DFT results

Formula & System & Theory & Remark & Result \\
\hline
a-SiCN:H with 39 at.% H (modeled as Si36N22C28H54) & reaction Si-C + H2O → Si-OH + H-C of one molecule with one Si-C bond, r(Si–C) = 1.91 Å, one bond selected for low E_TS, attacked Si CN = 1 (N) + 3 (C), leaving C CN = 4 (Si), θ(Si–C–Si) = 99°/102°/108° to this bond & r²SCAN+rVV10 & this method missed its lab check on reaction energies; the glass is a bond-switching model & ΔE_rxn (vs. free molecule + empty glass, negative = favourable) -0.27 eV \\
amorphous SiO2 surface bearing 4.1 OH groups per nm² & reaction O-H* + Ru(tmm)(CO)3 → O-Ru(CO)3(tmm·H)* (Ru(tmm)(CO)3 = tricarbonyl(trimethylenemethane)ruthenium) at a full inhibitor layer of butanoic acid (bound by nPrCOOH + OH* → C4H7O2* + H2O; 3.4 per nm²), less one molecule per cell,, lateral cell area: 1.45 nm² & HSE06-D3(BJ)//r²SCAN+rVV10 & not checked against measurements; one patch of a glass that a learned potential made; the slab has a lower form & reaction energy with the products still adsorbed, referenced to the separated reactants -0.66 eV \\
pristine Cu(100) & reaction BuSH → SBu* + H* (by S-H scission; BuSH = butanethiol), lateral cell area: 1.01 nm² & rev-vdW-DF2//r²SCAN+rVV10 & not checked against measurements & annealed-surface reaction energy, separated reactants to adsorbed products -1.90 eV \\
bond scission of adsorbed CH3 that gives CH2* and H* on rhodium (111) & - & rev-vdW-DF2 & not checked against measurements & energy change of the surface reaction, each species adsorbed on its own -0.18 eV \\
the reaction WCl6* + SiH3* → WCl5* + SiH3Cl* on W(110) & - & optB88-vdW//rev-vdW-DF2 & this method puts whole depositions too far uphill & energy change of the surface reaction, each species adsorbed on its own -2.92 eV \\
bond scission of adsorbed CHCHCHCHCH that gives CHCHCCHCH* and H* on molybdenum (110) & - & rev-vdW-DF2 & not checked against measurements & energy change of the surface reaction, each species adsorbed on its own -0.44 eV \\
Cl loss from adsorbed Mo(NH)Cl3 to give Mo(NH)Cl2* and Cl* on β-Mo2N(001) with Mo/N termination & - & r²SCAN+rVV10//rev-vdW-DF2 & this method puts whole depositions too far uphill; the program warned about an electronic state & energy change of the surface reaction, each species adsorbed on its own 0.14 eV \\
CHOH* dissociation into CH* + OH* on the nitrogen-terminated (10-11) surface of ε-TaN & - & r²SCAN+rVV10//rev-vdW-DF2 & not checked against measurements & energy change of the surface reaction, each species adsorbed on its own -2.54 eV \\